{"formula": "Al8As7Sb", "sg": "Cm, no. 8", "case": "neutral vacancy on the aluminum sublattice (site 5 of 8), 32-atom cell", "xc": "HSE", "calculated widest gap near the Fermi level [eV]": 1.431, "calculated gap between filled and empty levels [eV]": 0.000}